Computed values

According to ωB97M-V/SMD//B3LYP-D4, NH2O⁻ attack on a GeH(SiH3)2-SiH3 cluster representing SiGe with Ge–Si bond rupture in aqueous medium (3 further explicit waters, etchant at 1 mol/L, direct path with no adduct) (remark: this method missed its lab check; no saddle was found, so a constrained structure stands in for it) has an electronic energy of transition state 1 (Ge–Si → Ge–O exchange) vs. separated reactants of 57.0 kJ mol⁻¹.
At the optB88-vdW//rev-vdW-DF2 level, H2O on Mo(321) with 7.2 preadsorbed Cl atoms per nm² (1.11 nm² cell) (remark: the same calculation in rev-vdW-DF2 missed its lab check on clean surfaces) shows an E_ads (negative if bound) of -0.69 eV and a change in adsorption energy relative to the clean surface (positive = weaker binding) of 0.16 eV.
At the transition-state theory with Eckart tunneling on ωB97M-V//ωB97X-D3(BJ) level, the gas-phase protolysis WHCp2Cl + HCl → WCp2Cl2 + H2 (remark: this method missed its lab check on rates) shows a common logarithm of the limiting high-pressure reaction probability per collision at 100 °C of -23.0, a common logarithm of the limiting high-pressure reaction probability per collision at 200 °C of -18.9, a common logarithm of the limiting high-pressure reaction probability per collision at 300 °C of -16.2 and a common logarithm of the limiting high-pressure reaction probability per collision at 400 °C of -14.2.
According to ωB97X-D3(BJ), the gas-phase protolysis ScBr3 + CH3OH → Sc(CH3O)Br2 + HBr has a reaction entropy change ΔS at 298 K and a pressure of 1 bar of -2.3 J/(mol K).
According to DD-PBE0 on HSE06 geometries, the Ca_Ga–Li_Ga center in β-Ga2O3 (space group C2/m, No. 12) (charge 0, spin 1/2, on the Ga site with 4 O at a mean 1.84 Å and the Ga site with 6 O at a mean 2.00 Å, about C1 symmetry, nucleus: Ga with 4 O at 1.79 to 2.00 Å, 2.77 Å from the atom with the most spin) has a ⁶⁹Ga nuclear quadrupole coupling eQV_zz/h of 59.4 MHz and a Voronoi atomic spin population ρ of -0.002 electrons.
At the r2SCAN ΔSCF level, the La_Ca–O_F center in CaF2 (space group Fm-3m, No. 225) (charge 0, atom: Ca with 1 O at 2.31 Å and 7 F at 2.36 to 2.42 Å, 2.3 Å from the defect) (remark: such values missed their lab check, which had only other elements) shows an EB(Ca 2p) − EB(Ca 2p, perfect crystal) of -0.59 eV, an initial-state term of ΔEB(Ca 2p) (defective minus perfect crystal) of -0.32 eV and a final-state contribution to the Ca 2p core-level shift relative to the perfect crystal of -0.27 eV.
According to optB88-vdW//rev-vdW-DF2, the reaction Ni(iPr-amd)2* → Ni(CH3CH(CH3)NC(CH3)NC(CH3)CH3)(iPr-amd)* + H* on Al/Ni-terminated NiAl(110) precovered with 12.2 Al per nm² (1.64 nm² cell, iPr-amd: N,N'-diisopropylacetamidinate) (remark: the same calculation in rev-vdW-DF2 missed its lab check on clean surfaces' barriers; the surface itself rearranges; the clean surface was searched harder than the layer; it binds differently on the clean surface) has a transition-state energy relative to that on the clean surface, both referenced to the gas phase of -1.84 eV.
At the PBEsol level, the band of the Si-O stretch of OH bonded to Si (mixed with the motion of the slab's own bonds; the lower in wavenumber of 2 such; one mode per cell) at the reacting site after the step O-SiMe3* + HfCl4 → O-HfCl3* + SiMe3Cl (earlier: SiMe3(NMe2) binds at O-H and loses NMe2 as HNMe2) on Q³ α-cristobalite SiO2(101) surface (4.9 SiOH nm⁻²) (1.6 nm² cell) (remark: such values missed their lab check in r2SCAN+rVV10; the product may have lower forms) shows a harmonic frequency of 911 cm-1.
At the ωB97M-V//r2SCAN+rVV10 level, the reaction ZnBr* + F* + SiBr4(g) → ZnBr2* + SiFBr3(g) at the added Zn atom (originally bonded to 5 F) on ZnF2(110) slab with one more ZnF2 unit (1.65 nm² cell) (remark: not checked against measurements) shows a reaction energy of the ligand's uptake of -0.99 eV.
According to r2SCAN, an O atom (neighbours Ga at 1.82 Å (which has 4 O), Ga at 1.88 Å (5 O), Zn at 1.97 Å (5 O); 2.64 Å from the defect) at an O vacancy holding one H (charge -1; as H on metal; the missing O was bonded to 2 Ga and 1 Zn; nearest metals Ga at 1.7 Å, Zn at 2.0 Å, Ga at 2.5 Å, Zn at 3.0 Å and Ga at 3.1 Å) in a-Ga-Zn-O (cation ratio Ga:Zn = 2:1) (remark: not checked against measurements; a learned potential made the glass; metals trap two of the electrons; without the cell's charged background, about 0.2 eV higher per unit of positive charge; with the core hole its sign may differ) has an initial-state O 1s core-level shift (CLS) from the mean O binding energy in the defect-free film of -0.42 eV and an initial-state oxygen 1s core-electron binding energy minus that of the same atom without the defect of -0.84 eV.
At the PBEsol at r2SCAN's lattice level, the Si_Hf–V_O center in polar orthorhombic HfO2 (space group Pca21, No. 29) (charge 0, at a 3-fold site of O, C1 symmetry) shows a mean Si–O distance (defect Si to 2 O neighbours) of 1.778 Å.
At the HISS level, the point defect Ta_Hf in HfZrO4 (space group Pc, No. 7) (net spin 0 μB at charge +1 and 1 μB at charge 0) (remark: the host also self-traps holes; such values missed their lab check) shows a 0 K emission peak width (FWHM) for capture of a VBM hole by the 0 charge state of 0.58 eV.